Simulation summary

With DFT-PBEsol, we obtain for Sc$_2$S$_2$Te [Immm] a bulk modulus of 53 GPa.